Si3H8 adsorbed on Ni-terminated δ-Ni2Si(100) (axes b < a < c) precovered with 2.9 CH2CHCH2 per nm², 1.05 nm² cell | rev-vdW-DF2 (remark: the layer rearranges into a higher form than its reference, and a lower one may exist; an adsorbate has partly split; it may split as it lands) | shortest Si–Ni bond length between adsorbate and surface: 2.25 Å | shortest H–Ni bond length between adsorbate and surface: 1.56 Å | longest intra-adsorbate Si-H bond length: 1.76 Å | max. Si-Si bond length (adsorbate): 2.77 Å